Crystal  Space group  System  Functional  Remark  Result
bcc Mo Σ5 (310)[001] symmetrical tilt grain boundary with F impurity  -  A = 0.78 nm² per solute  r2SCAN meta-GGA  this method missed its lab check  minimum segregation energy over all sites, relative to a substitutional site in bulk Mo (negative if bound) -2.37 eV
amorphous In-Ga-Zn oxide (In:Ga:Zn = 1:1:2)  -  hydroxyl's O at interstitial H (charge +1)  r2SCAN ΔSCF  a learned potential made the glass; some sites include a lasting rearrangement of the glass  1σ spread of the O 1s core-level binding-energy shift over 23 sites 0.38 eV
gaseous RhOI2  -  name: diiodooxorhodium  PBE0-D3(BJ)//ωB97X-D3(BJ)  not checked against measurements  vertical ionisation energy (VIE) 9.08 eV; adiabatic IP (cation undergoes rearrangement) 9.40 eV; adiabatic electron affinity (EA_a) 3.42 eV
gas-phase dissociation Nb(NtBu)H3 → Nb(NtBu)H2 + H  -  -  r2SCAN-D4//ωB97X-D3(BJ)  not checked against measurements  energy required to break the bond at T = 0 K 2.98 eV
fluorite-type CoSi2  Fm-3m  As migration by the vacancy mechanism, path: the lowest for long-range travel, on Si's site, paired with a vacancy of Si  DFT (PBEsol)  a rival form or path lies close; not checked against measurements  activation volume for migration (positive when the barrier increases with pressure) 2.8 Å³; rate of change of the diffusion barrier with equibiaxial tensile strain in the (001) plane, lowest value over orientations -150 meV/%; maximum ∂E<sub>m</sub>/∂ε<sub>biax</sub> over orientations, (001) plane, tensile strain positive 36 meV/%; minimum strain derivative of the migration barrier over orientations, uniaxial stress along [100] (tensile strain positive) -47 meV/%; maximum strain derivative of the migration barrier over orientations, uniaxial stress along [100] (tensile strain positive) 69 meV/%
TiCl⁻ + O dissociation channel of electron attachment to an isolated TiOCl molecule  -  -  CCSD(T)//ωB97X-D3(BJ)  not checked against measurements; some of this molecule's thresholds have a large triples correction  E<sub>th</sub> (thermochemical, 0 K) 5.93 eV
low-quartz SiO<sub>2</sub> (0001) surface covered with geminal silanols at 9.7 OH groups per nm²  -  etch step (*O)2SiF(OH) + HF(g) + NH3(g) → (*O)2SiF2 + H2O(g) + NH3(g) (HF replacing OH, with NH3 as the proton's relay), 1.44 nm² slab model  HSE06-D3(BJ)//r2SCAN+rVV10 with a CCSD(T) cluster correction  not checked against measurements; a lower adsorbed state, with the proton already passed, may exist; a proton is already shared or passed in the adsorbed state  coadsorption energy E<sub>coads</sub> of both reactant molecules (negative = bound) -1.01 eV
CH<sub>3</sub>O(a) → HCHO(a) + H(a) on the Si-terminated (111) face of TiSi<sub>2</sub>, Strukturbericht C54  -  -  RPBE//rev-vdW-DF2  not checked against measurements  reaction energy at infinite separation of the adsorbed species 0.58 eV
pristine surface of amorphous InGaZnO<sub>4</sub>  -  surface O atom (bonded to Ga, Zn and In; 2.6 Å below the adsorbate-free surface's top heavy atom) beside intact adsorbed RuCp2, areal coverage of 0.86 per square nanometer  r2SCAN on r2SCAN+rVV10 geometries  one small patch, and a learned potential made the glass; a bond of the surface opens  Q<sub>Bader</sub> of O (ground state) -1.26 e; final-state partial charge on O from Bader analysis, including the charge of the core hole -0.78 e
BP  F-43m  screw-oriented perfect dislocation, Burgers vector 1/2⟨110⟩, line along ⟨110⟩, core structure: shuffle set, in the middle of a six-membered ring, dipole array with cores 16 Å apart  HSE06 on r2SCAN geometries  the same calculation in r2SCAN missed its lab check; the lowest core is split in two, so its energy depends on the cell  core energy relative to the lowest-energy core structure in r2SCAN 0.389 eV/Å
a (001) superlattice of rock-salt MgO and BeO  -  7 and 1 cation planes in turn, stress-free  DFT-LDA  not checked against measurements  ΔE vs. 0.875 rocksalt MgO + 0.125 wurtzite BeO 150.4 meV per formula unit
gas-phase formation of NbHCl<sub>4</sub> and Al(CH<sub>3</sub>)<sub>2</sub>Cl from NbCl<sub>5</sub> and AlH(CH<sub>3</sub>)<sub>2</sub> via ligand exchange  -  -  transition-state theory with Eckart tunneling on CCSD(T)//ωB97X-D3(BJ)  not checked against measurements; in ωB97M-V at 300 °C it's limited by collisions, so only an upper bound; overstated, as the saddle lies below the reactants; its basis overbinds saddles with such heavy atoms, so the barrier is probably too low  log10 of the high-pressure-limit rate constant (cm³ molecule⁻¹ s⁻¹) at 100 °C -9.5; log10 of the high-pressure-limit rate constant (cm³ molecule⁻¹ s⁻¹) at 200 °C -9.4; log10 of the high-pressure-limit rate constant (cm³ molecule⁻¹ s⁻¹) at 300 °C -9.4; log10 of the high-pressure-limit rate constant (cm³ molecule⁻¹ s⁻¹) at 400 °C -9.4